Simulation summary

Task: estimate the PET-OMat-S (machine-learned potential) result for the neutral He_{i} defect in trigonal cesium lithium manganese hydride Cs2LiMnH6 in #147 (30-atom supercell, referenced to the pure elements).
Answer: ΔE_f 7.6 eV